Calculated properties

VGeO4(100) slab (space group Cmmm), 9.5 Å film | PBEsol | calculated energy band gap: 0.00 eV
WC-type MoN (space group P-6m2) | PBE | a-axis lattice constant: 2.873 angstrom | c-axis lattice parameter: 2.852 angstrom | mass density: 8.960 g/cm³ | ⟨d_NN⟩: 2.187 angstrom | shortest nearest-neighbor distance: 2.187 angstrom [expt.: a = 2.87, c = 2.81 Å (Bh); MoN (hexagonal): density 9.18 g/cm³ (theoretical density)]
TaMo(010) slab (space group Cmmm), 9.2 Å film | PBEsol | density of states N(E) averaged over approximately E_F ± 0.2 eV: 0.803 states/eV per atom
Hf4ZrC5(110) slab (space group C2/m), 6.2 Å film | PBE (remark: doubtful: it includes the strain energy of another functional's geometry) | surface energy σ: 3.64 J/m2
Cd4ZnTe5 (space group R3m), (11-20) surface, 4.5 Å film | r2SCAN | E_vac − E_VBM: 5.65 eV
WO3 (tungsten trioxide) (space group Cmcm) | PBEsol | B_0: 166 GPa [expt.: WO3 (P21/c): bulk modulus 27 GPa]
LaY2NbO7 (space group Cmcm) | PBE | average volume per atom: 13.9 Å3/atom
SnSi3 (space group R3m), substitutional gallium on the tin site, 1 in 7 | r2SCAN | a-axis lattice constant: 4.002 angstrom | c-axis lattice parameter: 19.92 angstrom | average nearest-neighbor distance at the 4-coordinate dopant site: 2.391 angstrom | relative change in mean atomic volume: -1.927 %
NaTaO3 (sodium tantalate) (space group R3c) | PBEsol | highest Γ-point phonon frequency of the simulation cell: 941.7 cm^-1
Li2ClF(110) slab (space group P4/mmm), 4.8 Å film | PBEsol+D3(BJ) (remark: doubtful: the cells may differ in a second way, such as a distortion that only some of them made, so their differences needn't come from the stated change) | E_vac − E_VBM: 7.76 eV
Al5InP6 (space group Cm) | PBEsol | average volume per atom: 21.2 Å3/atom
MgO (space group Fm-3m), (110) surface, 4.5 Å film | LAK | E_vac − E_CBM: 2.94 eV [expt.: MgO (Fm-3m): electron affinity 0.85 eV]
Sb4Se3Te3 (space group P-1) | PBE+D3(BJ) | calculated energy band gap: 0.00 eV [expt.: Sb2Se1.5Te1.5 (alloy): optical gap 0.09 eV (optical properties)]
ZrSnSe4 (space group P2/m), 2D sheet, 1 layer | rVV10 | density of states N(E) averaged over approximately E_F ± 0.2 eV: 0.209 states/eV per atom
HfSn2S4Se2 (space group Cm), 2D sheet, 1 layer | PBE+D3(BJ) | ΔH_f: -0.74 eV per atom
CsRb3Au7Sn2 (space group R3m) | r2SCAN | average volume per atom: 30.8 Å3/atom
Ta2O5 (tantalum pentoxide) (space group Pmmn), (010) facet, 19.5 Å film | MACE-MPA-0 (machine-learned potential) | surface energy σ: 0.69 J/m2
GeSi2O6 (space group C2), substitutional bismuth on the silicon site, 1 in 8 | PBEsol | net spin magnetic moment per cell: 1 μB | largest local magnetic moment (spin contribution): 0.278 μB
Hg2ZnSTe2 (space group Imm2), neutral tellurium on the sulfur site, 30-atom cell, from the pure elements | PBEsol | formation enthalpy: 0.21 eV
rock salt zirconium nitride(001) slab (space group Fm-3m), 13.8 Å film | PBE | density of states N(E) averaged over approximately E_F ± 0.2 eV: 0.295 states/eV per atom
Al3Sb2As (space group P3m1) | PBE | a-axis lattice constant: 4.292 angstrom | c-axis lattice parameter: 10.52 angstrom | mass density: 3.953 g/cm³ | ⟨d_NN⟩: 2.589 angstrom | shortest nearest-neighbor distance: 2.491 angstrom
SnGeSi (space group Ima2) | PBE | density of states N(E) averaged over approximately E_F ± 0.2 eV: 0.087 states/eV per atom
Cd2ZnSeTe2(010) slab (space group Imm2), 6.5 Å film | PBEsol (remark: doubtful: it includes the strain energy of another functional's geometry) | surface energy σ: 0.34 J/m2
MoCrC2 (space group P-3m1), neutral Cr vacancy, 36-atom cell, from the pure elements | PBEsol | formation enthalpy: 5.82 eV